DFT results

Calculations on the reaction Hf(NMe2)4 → C8H23HfN4* + H* (by C-H scission; Hf(NMe2)4 = tetrakis(dimethylamido)hafnium) at a full inhibitor layer of diethyl sulfide (bound by Et2S → C2H5S* + C2H5*; 2.7 per nm²) on clean (110) surface of tungsten (1.48 nm² cell) with r2SCAN+rVV10 (remark: the inhibitors move aside, over an unknown barrier) yield a Bader charge of the reacting W atom at the transition state of 0.24 e, a Bader charge of the reacting C atom at the transition state of 0.17 e and a Bader charge of the reacting H atom at the transition state of -0.19 e.